DFT results

PBEsol ΔSCF on r²SCAN+rVV10 geometries gives a surface Zr atom (bonded to 6 O, and to I of the adsorbate; 1.8 Å below the adsorbate-free surface's top heavy atom; one of 2 alike) beside reacted SiH2I2 (split into SiH2 (on O and Zr), I (on Zr) and I (with no bond to the surface)) on hydroxylated monoclinic ZrO2(-111), with 4.5 bridging OH per nm² (coverage 0.75 per nm²) (remark: its lab check passed, but had no case like this; its calibration, in a metal, may not carry over; other products may be lower; less sure for a transition metal in a compound) a Zr 3d5/2 binding energy (referenced to the vacuum level of the adsorbate-free surface, calibrated to one measured line) of 185.95 eV.